r²SCAN+rVV10 shifted to the HSE06 gap gives GdI4 (space group C2/m) a refractive index at 589 nm (along b) of 1.98, a refractive index at 589 nm (at 32° from c) of 2.00 and a refractive index at 589 nm (at 20° from a) of 2.16.
r²SCAN shifted to the HSE06 gap predicts that Li3InAs2 (space group Ibam) has a refractive index at 589 nm (along a) of 3.86, a refractive index at 589 nm (along b) of 3.57 and a refractive index at 589 nm (along c) of 4.35.